Task: estimate the GGA-PBEsol result for a neutral Ta vacancy (site 5 of 8) in Ta11Mo5 in Pm (32-atom cell).
Answer: density of states within about 0.4 eV of the Fermi energy 0.945 states/eV per atom

Q: What does GGA-PBEsol give for Br substituting for S in a sheet of HfSTe (12.5% Br)?
A: The density of states within about 0.4 eV of the Fermi energy is 0.255 states/eV per atom.

Q: What does r²SCAN give for the W_Cu defect in Cu3Sn in No. 194 (1 in every 18 substituted)?
A: The density of states within about 0.4 eV of the Fermi energy is 0.340 states/eV per atom.

Task: estimate the r²SCAN result for the neutral Ge_Ni defect (site 2 of 4) in Ti5Ni5Ge6 in No. 6 (32-atom supercell).
Answer: density of states within about 0.4 eV of the Fermi energy 0.564 states/eV per atom

Q: What does WC give for the Au_Pd defect in potarite (PdHg) in No. 123 (doped with 10% gold)?
A: The density of states within about 0.4 eV of the Fermi energy is 0.315 states/eV per atom.

Q: What does GGA-PBEsol give for the Y_Sc defect (5-fold site) in Sc8Ru2Al in No. 8 (1 in every 24 substituted)?
A: The density of states within about 0.4 eV of the Fermi energy is 0.869 states/eV per atom.

Task: estimate the TM result for the P_N defect (site 2 of 2) in beta-Ta2N (1 in every 9 substituted).
Answer: density of states within about 0.4 eV of the Fermi energy 0.391 states/eV per atom

Q: What does r²SCAN give for the Au_Pt defect (6-fold site) in La3Pt4Ga4 in No. 12 (1 in every 12 substituted)?
A: The density of states within about 0.4 eV of the Fermi energy is 0.477 states/eV per atom.

Task: estimate the r²SCAN result for the Zn_In defect in La6In2NO in No. 225 (1 in every 8 substituted).
Answer: density of states within about 0.4 eV of the Fermi energy 0.554 states/eV per atom

Task: estimate the rev-vdW-DF2 result for SrRhIrGe2 in I-4m2.
Answer: density of states within about 0.4 eV of the Fermi energy 0.310 states/eV per atom

Task: estimate the r²SCAN result for the Zn_In defect (site 2 of 2) in InGaSb2 in No. 21 (1 in every 9 substituted) (remark: doubtful: the cells may differ in a second way, such as a distortion that only some of them made, so their differences needn't come from the stated change).
Answer: density of states within about 0.4 eV of the Fermi energy 0.399 states/eV per atom

Q: What does HSE12s give for PdRh2S4 in No. 141?
A: The density of states within about 0.4 eV of the Fermi energy is 0.466 states/eV per atom.

Q: What does HSE give for Ba2PdAg3Ga4 in No. 115?
A: The density of states within about 0.4 eV of the Fermi energy is 0.479 states/eV per atom.

Task: estimate the r²SCAN result for the neutral V_Ag defect in Ca4AuAg2 in No. 166 (28-atom supercell).
Answer: density of states within about 0.4 eV of the Fermi energy 0.663 states/eV per atom

Task: estimate the HSE result for Ge substituting for Al (4-fold site) in La2Ag4ZnAl3 in C222 (1 in 9).
Answer: density of states within about 0.4 eV of the Fermi energy 0.511 states/eV per atom

Task: estimate the r²SCAN result for Y2CoNiB2N2 in No. 115.
Answer: density of states within about 0.4 eV of the Fermi energy 0.311 states/eV per atom

Q: What does GGA-PBEsol give for ZrNi4Ag in No. 216?
A: The density of states within about 0.4 eV of the Fermi energy is 0.762 states/eV per atom.

Task: estimate the GGA-PBEsol result for a neutral In vacancy (site 2 of 3) in Sc3In5 in Cmmm (32-atom cell).
Answer: density of states within about 0.4 eV of the Fermi energy 0.680 states/eV per atom

Task: estimate the r2SCAN+D3(BJ)-ATM result for a neutral Cu vacancy (next to 4 Cu and 6 Sn) in AuCu5Sn4 in P1 (30-atom cell).
Answer: density of states within about 0.4 eV of the Fermi energy 0.311 states/eV per atom

Task: estimate the HISS+SOC result for IrIn2O6 in Pnnm.
Answer: density of states within about 0.4 eV of the Fermi energy 0.207 states/eV per atom

Task: estimate the HSE12s result for the Sn_Al defect (next to 4 Co and 4 Ni) in CoNi3Al4 in No. 47 (1 in every 16 substituted).
Answer: density of states within about 0.4 eV of the Fermi energy 0.163 states/eV per atom, spin polarisation near the Fermi level 12.48 %, net spin magnetisation per cell 10.33 Bohr magnetons and highest spin moment of any atom 1.639 Bohr magnetons

Q: What does r2SCAN+D3(BJ) give for PuNTe in No. 129?
A: The density of states within about 0.4 eV of the Fermi energy is 0.738 states/eV per atom, the spin polarisation near the Fermi level is 46.95 % and the highest spin moment of any atom is 3.542 Bohr magnetons.

Q: What does GGA-PBEsol give for InAl5 in No. 123 (remark: doubtful)?
A: The density of states within about 0.4 eV of the Fermi energy is 0.395 states/eV per atom.

Q: What does GGA-PBEsol give for the neutral O_i defect in BaOsFeO6 in No. 149 (27-atom supercell) (remark: doubtful)?
A: The density of states within about 0.4 eV of the Fermi energy is 0.472 states/eV per atom, the spin polarisation near the Fermi level is -37.23 %, the net spin magnetisation per cell is 0.558 Bohr magnetons and the highest spin moment of any atom is 1.273 Bohr magnetons.